First-principles data

We ran r²SCAN on the complex formed by Mg at the Ga position and Si at the Ga position in ZB GaAs (charge 0, Cs symmetry, local vibrational mode: the 3rd highest of 6) and found that its harmonic vibrational frequency shift on substituting ³⁰Si for the defect's ²⁸Si is -10.0 cm^-1.